Computed values

Be$_3$Al$_2$Si$_5$C$_8$ (#156) by DFT (LDA) → theoretical smallest valence-to-conduction band separation at the same k-point 1.63 eV